Computed values

Rb2Sc2F4BrCl3 in I4mm
functional: PET-MAD-S 1.6 (machine-learned potential)
cell volume per atom: 23.8 Å^3/atom

Hf2TaN3 in Immm
functional: PBEsol
lowest q = 0 optical phonon frequency ν_opt (minus sign if imaginary): 84.30 1/cm